Calculated properties

r2SCAN predicts that the scandium zirconium copper telluride Sc$_{3}$Zr$_{3}$CuTe$_{2}$ (P$\bar{6}$2m, No. 189) has a reflectivity at 450 nm of 50 %, a reflectivity at 550 nm of 51 %, a reflectivity at 633 nm of 55 % and a reflectivity at 650 nm of 54 %.
r2SCAN gives La2PtCu3Ge4 (P-4m2) a reflectivity at 450 nm of 49 %, a reflectivity at 550 nm of 52 %, a reflectivity at 633 nm of 49 % and a reflectivity at 650 nm of 49 %.